Computed values

compound	symmetry	theory	electron mass (along b) [m_e]	electron mass (at 5° from c) [m_e]
CrFe4Li3O8	C2/m	r2SCAN+U	0.88	11